compound	space group	functional	remark	mixing enthalpy with respect to I4/m MoFe<sub>4</sub> and I4/m MoCo<sub>4</sub> [meV/atom]
MoFeCo3	P1	DFT (r2SCAN)	doubtful: the cell and its end members may not have kept one structure	29.81